Simulation summary

formula	space group	case	method	remark	result
a-GaZnO (Ga:Zn = 1:1)	-	Zn atom (bonded to 4 O; 2.54 Å from the defect) at interstitial H (charge -1; as a hydroxyl; nearest metals Zn at 2.5 Å, Ga at 2.5 Å, Zn at 2.5 Å, Ga at 2.6 Å and Ga at 3.0 Å)	r2SCAN	such values missed their lab check; a learned potential made the glass; metals trap two of the electrons; includes a lasting rearrangement of the glass	C_Q (e²qQ/h) of ⁶⁷Zn -23.4 MHz; asymmetry parameter of the nuclear quadrupole interaction 0.75
hexagonal La₂O₃ with a bare (0001) surface	-	I atom (in H2ISi; bonded to Si, and to La of the surface) of reacted SiH2I2 (split into H2ISi (on La and O) and I (on La)), coverage 0.83 per nm²	PBEsol ΔSCF on r2SCAN+rVV10 geometries	its lab check passed, but had no case like this; other products may be lower; a little less sure, as it converged slowly	I 3d5/2 binding energy (referenced to the vacuum level of the adsorbate-free surface, calibrated to one measured line) 625.11 eV
Al/Ru-terminated RuAl(110) with adsorbed CH₃CH(CH₃)CH(CH₃)CH₃	-	-	rev-vdW-DF2	-	longest C-C bond length in the adsorbate 1.55 Å; C–H bond length in the adsorbate 1.15 Å
cubic InP	F-43m	indium-on-phosphorus antisite, charge -1, spin 1/2, about Cs symmetry, nucleus: In with 3 P at 2.58 Å and 1 In at 2.63 Å, 2.63 Å from the atom with the most spin	HSE06	the isotropic part lacks core polarization	smallest-magnitude principal component of the indium-115 hyperfine interaction -122 MHz; A(¹¹⁵In) principal value (second largest in magnitude) -123 MHz; ¹¹⁵In hyperfine A-tensor eigenvalue with the largest absolute value -126 MHz
ferroelectric orthorhombic HfO₂	-	fluorine incorporated on the oxygen sublattice adjacent to yttrium incorporated on the hafnium sublattice, charge +1, spin 1/2, on the O site with 3 Hf at a mean 2.10 Å, about C1 symmetry, nucleus: O with 2 Hf at 2.12 to 2.17 Å, 1 Y at 2.36 Å and 1 O at 2.39 Å, with the most spin	HSE06	the electron may be partly the host's own	spin-up minus spin-down p occupation in the atom's PAW sphere 0.562 electrons
amorphous InGaZnO₄ with a surface OH density of 6.9 nm⁻²	-	band of the antisymmetric Si-O stretch of O bonded to C and Si (mixed with the O-C stretch of CH2 bonded to C and O; skeletal bend at Si bonded to four O; one mode per cell) at the reacting site after the step O-H* + Si(OEt)4 → O-Si(OEt)3* + EtOH, 1.2 nm² cell	PBEsol	not checked against measurements; one small patch, and a learned potential made the glass; the product may have lower forms	infrared intensity per cell for polarization perpendicular to the surface 0.0 km/mol
the reaction 5 Ti(C6H6)2(g) + 3 Si2H6(g) → Ti5Si3(s) + 10 C6H6(g) + 3 H2(g) + 3 SiH4(g)	-	-	rev-vdW-DF2	this method missed its lab check, putting depositions too far uphill	reaction energy from total electronic energies -6.57 eV; Δ_rG at 200 °C, p_i = 1 bar for every gas -11.20 eV; Δ_rG at 300 °C, p_i = 1 bar for every gas -12.15 eV; Δ_rG at 400 °C, p_i = 1 bar for every gas -13.08 eV
bare Pt(111)	-	reaction GeH4 → GeH3* + H* (dissociative adsorption), 1.07 nm² cell	r2SCAN+rVV10	not checked against measurements; its electronic state is in doubt	E(product, best site found) − E(separated reactants) -1.92 eV
wurtzite AlN	-	magnesium incorporated on the aluminum sublattice adjacent to yttrium incorporated on the aluminum sublattice, charge 0, spin 1/2, about Cs symmetry, nucleus: Al with 4 N at 1.87 to 1.90 Å, 4.52 Å from the atom with the most spin, mean of 2 alike	r2SCAN on HSE06 geometries	the isotropic part lacks core polarization	isotropic hyperfine parameter a for ²⁷Al 0.97 MHz; ²⁷Al dipolar hyperfine coupling b (A_∥ = a_iso + 2b) 1.36 MHz
cubic diamond (C)	-	aluminum on a lattice site adjacent to interstitial carbon, charge -2, spin 1/2, about Cs symmetry, nucleus: C with 3 C at 1.32 to 1.44 Å and 1 Al at 2.04 Å, part of the defect, 1.32 Å from the atom with the most spin	r2SCAN on HSE06 geometries	in a test radical the isotropic part was over 25% off the all-electron value	¹³C isotropic hyperfine parameter a_iso -24.5 MHz; dipolar ¹³C hyperfine coupling constant T (A∥ = a_iso + 2T) -1.90 MHz
Ru(0001)-(2×2) with 0.25 ML of O in hcp sites	-	C atom (bonded to 3 H and N) of intact adsorbed MeNH2, coverage 0.99 per nm²	RPBE ΔSCF on r2SCAN+rVV10 geometries	its lab check passed, but had no case like this	E_B(C 1s) (E_F = 0, calibrated to one experimental line) 285.69 eV
surface reaction SiH₃N(CH₃)₂* → SiH₂N(CH₃)₂* + H* over MnP-structured RhSi(011), Si-terminated, axes b < a < c, with a preadsorbed F density of 10.1 per nm²	-	1.58 nm² cell	optB88-vdW//rev-vdW-DF2	the same calculation in rev-vdW-DF2 missed its lab check on clean surfaces' barriers; the layer has a lower arrangement that the search missed; the surface itself rearranges; counts from the reactant's rearranged layer; may include a further rebuilding of the surface; it binds differently on the clean surface	ΔE_TS relative to the clean surface (gas-phase reference for both) 0.78 eV